Simulation summary

Crystal; Case; Functional; Remark; Energy required to form the defect in charge state -1 [eV]
F_i in a-InGaZnO4; at a site where it rests at charge -1 as a fluoride ion, with F bonded to Zn at 1.96 Å, Ga at 2.00 Å, Fermi level at the conduction band minimum, against ½F2; HISS; "a learned potential made the glass; not checked against measurements; one site in one model"; -4.00